DFT results

| Compound | Space group | Method | Result |
|---|---|---|---|
| cubic Ag3ZrTe4 | P-43m | r2SCAN+rVV10 | average Bader volume of Ag 24.0 Å^3; average Bader volume of Zr 16.0 Å^3; average Bader volume of Te 41.3 Å^3 |
| tetragonal TaNi12Ga3 | P4/mmm | DFT-r2SCAN | average Bader volume of Ta 12.1 Å^3; average Bader volume of Ni 11.3 Å^3; average Bader volume of Ga 11.1 Å^3 |
| tetragonal BaGdCo2O5 | P4/mmm | r2SCAN+U | average Bader volume of Ba 21.6 Å^3; average Bader volume of Gd 13.7 Å^3; average Bader volume of Co 9.3 Å^3; average Bader volume of O 12.2 Å^3 |
| orthorhombic Sr3Mg2Au3Sn | Amm2 | DFT-r2SCAN | average Bader volume of Sr 19.9 Å^3; average Bader volume of Mg 10.0 Å^3; average Bader volume of Au 41.1 Å^3; average Bader volume of Sn 34.4 Å^3 |
| hexagonal LiPdPb | P6_3/mmc | DFT-r2SCAN | average Bader volume of Li 3.9 Å^3; average Bader volume of Pd 24.8 Å^3; average Bader volume of Pb 27.6 Å^3 |
| monoclinic RbTlGe2Cl6 | C2/c | r2SCAN+rVV10 | average Bader volume of Rb 26.5 Å^3; average Bader volume of Tl 34.6 Å^3; average Bader volume of Ge 23.9 Å^3; average Bader volume of Cl 32.0 Å^3 |
| orthorhombic LaIr2P | Cmcm | DFT-r2SCAN | average Bader volume of La 19.2 Å^3; average Bader volume of Ir 20.3 Å^3; average Bader volume of P 13.8 Å^3 |
| triclinic C16H10F10KNO | P-1 | r2SCAN+rVV10 | average Bader volume of K 19.2 Å^3; average Bader volume of C 8.5 Å^3; average Bader volume of O 13.3 Å^3; average Bader volume of N 13.6 Å^3; average Bader volume of H 6.8 Å^3; average Bader volume of F 15.2 Å^3 |
| monoclinic Cs3Zr2P5S18 | Cc | r2SCAN+rVV10 | average Bader volume of Cs 39.6 Å^3; average Bader volume of Zr 12.5 Å^3; average Bader volume of P 10.0 Å^3; average Bader volume of S 31.5 Å^3 |
| rhombohedral Cs3PbCe3Te8 | R-3m | r2SCAN+rVV10 | average Bader volume of Cs 41.2 Å^3; average Bader volume of Pb 28.2 Å^3; average Bader volume of Ce 22.0 Å^3; average Bader volume of Te 50.3 Å^3 |
| monoclinic K3Ba2RuO6 | C2/m | DFT-r2SCAN | average Bader volume of K 19.9 Å^3; average Bader volume of Ba 24.2 Å^3; average Bader volume of Ru 10.6 Å^3; average Bader volume of O 15.5 Å^3 |
| trigonal Ba2PtIn6 | P-3m1 | DFT-r2SCAN | average Bader volume of Ba 28.2 Å^3; average Bader volume of Pt 28.1 Å^3; average Bader volume of In 28.6 Å^3 |
| triclinic C18H20O2 | P-1 | r2SCAN+rVV10 | average Bader volume of C 9.5 Å^3; average Bader volume of H 6.1 Å^3; average Bader volume of O 16.9 Å^3 |
| Pd8Zn2Se | P4/mmm | DFT-r2SCAN | average Bader volume of Pd 16.1 Å^3; average Bader volume of Zn 11.3 Å^3; average Bader volume of Se 16.4 Å^3 |
| tetragonal MoCrPt6 | P4/mmm | DFT-r2SCAN | average Bader volume of Mo 12.1 Å^3; average Bader volume of Cr 9.9 Å^3; average Bader volume of Pt 16.5 Å^3 |
| trigonal ZrRh2In2 | P-3m1 | DFT-r2SCAN | average Bader volume of Zr 14.5 Å^3; average Bader volume of Rh 21.3 Å^3; average Bader volume of In 20.1 Å^3 |
| MgHg4S5 | P3m1 | r2SCAN+rVV10 | average Bader volume of Mg 6.6 Å^3; average Bader volume of Hg 24.9 Å^3; average Bader volume of S 28.7 Å^3 |
| Hf2Ni2Sn | Cmmm | DFT-r2SCAN | average Bader volume of Hf 14.6 Å^3; average Bader volume of Ni 15.4 Å^3; average Bader volume of Sn 25.8 Å^3 |
| CrPdP | P-62m | DFT-r2SCAN | average Bader volume of Cr 10.8 Å^3; average Bader volume of Pd 15.8 Å^3; average Bader volume of P 16.0 Å^3 |
| rhombohedral Sb2PoSe2 | R3m | r2SCAN+rVV10 | average Bader volume of Sb 24.4 Å^3; average Bader volume of Po 37.9 Å^3; average Bader volume of Se 30.1 Å^3 |
| Ba3ZnIn | Cmcm | r2SCAN+rVV10 | average Bader volume of Ba 38.0 Å^3; average Bader volume of Zn 41.2 Å^3; average Bader volume of In 50.5 Å^3 |
| monoclinic U3Tl2Po6 | C2/m | r2SCAN+rVV10 | average Bader volume of U 25.1 Å^3; average Bader volume of Tl 33.0 Å^3; average Bader volume of Po 48.1 Å^3 |
| orthorhombic TiMoB | Cmcm | DFT-r2SCAN | average Bader volume of Ti 9.0 Å^3; average Bader volume of Mo 17.1 Å^3; average Bader volume of B 10.3 Å^3 |
| rhombohedral ZnPtO3 | R-3 | DFT-r2SCAN | average Bader volume of Zn 9.3 Å^3; average Bader volume of Pt 12.4 Å^3; average Bader volume of O 10.8 Å^3 |
| monoclinic C11H9F2N3O2 | P2_1 | r2SCAN+rVV10 | average Bader volume of C 9.4 Å^3; average Bader volume of H 6.0 Å^3; average Bader volume of O 16.8 Å^3; average Bader volume of N 12.2 Å^3; average Bader volume of F 14.5 Å^3 |
| monoclinic ZnSnGe2O6 | C2/c | DFT-r2SCAN | average Bader volume of Zn 11.1 Å^3; average Bader volume of Sn 23.1 Å^3; average Bader volume of Ge 8.0 Å^3; average Bader volume of O 16.0 Å^3 |
| monoclinic K2CN4O5 | P2_1/c | DFT-r2SCAN | average Bader volume of K 19.7 Å^3; average Bader volume of C 4.5 Å^3; average Bader volume of N 10.3 Å^3; average Bader volume of O 15.9 Å^3 |
| monoclinic Ti3Nb2In2 | C2/m | DFT-r2SCAN | average Bader volume of Ti 13.3 Å^3; average Bader volume of Nb 20.8 Å^3; average Bader volume of In 24.1 Å^3 |
| Ca8IrIn2 | C2/m | DFT-r2SCAN | average Bader volume of Ca 18.3 Å^3; average Bader volume of Ir 63.5 Å^3; average Bader volume of In 65.9 Å^3 |
| triclinic C4H9CaCl2N3O11 | P-1 | r2SCAN+rVV10 | average Bader volume of Ca 11.8 Å^3; average Bader volume of C 8.0 Å^3; average Bader volume of O 16.1 Å^3; average Bader volume of N 15.3 Å^3; average Bader volume of H 3.0 Å^3; average Bader volume of Cl 5.4 Å^3 |
| orthorhombic Na8As2Te | Immm | r2SCAN+rVV10 | average Bader volume of Na 10.9 Å^3; average Bader volume of As 58.9 Å^3; average Bader volume of Te 63.5 Å^3 |
| rhombohedral LaRh4Se8 | R-3m | DFT-r2SCAN | average Bader volume of La 21.7 Å^3; average Bader volume of Rh 15.8 Å^3; average Bader volume of Se 27.7 Å^3 |